{"compound": "Na2AgTl3S6", "space_group": "C2/m", "method": "DFT-PBEsol", "remark": "doubtful: the cell and its end members may not have kept one structure", "energy of mixing from AgTlS2 and NaTlS2 in the R-3m structure [meV/atom]": 9.522}